Calculated properties

Task: estimate the r²SCAN result for LaNb$_2$Ru$_2$ (space group I4/mmm).
Answer: spectral reflectance R(λ) at 450 nm 51 %, spectral reflectance R(λ) at 550 nm 53 %, spectral reflectance R(λ) at 633 nm 53 % and spectral reflectance R(λ) at 650 nm 53 %

Q: What does r²SCAN give for Ta$_2$V$_3$Ge (space group R$\bar{3}$m)?
A: The spectral reflectance R(λ) at 450 nm is 54 %, the spectral reflectance R(λ) at 550 nm is 60 %, the spectral reflectance R(λ) at 633 nm is 57 % and the spectral reflectance R(λ) at 650 nm is 56 %.